DFT results

Calculations on CrO3 (Ama2) with PBE+D3(BJ) (remark: without LO-TO splitting) yield an ω_max(Γ) of 1049 cm^-1.
Calculations on half-Heusler CoZrAs with DFT-PBE (remark: without LO-TO splitting) yield an ω_max(Γ) of 245 cm^-1.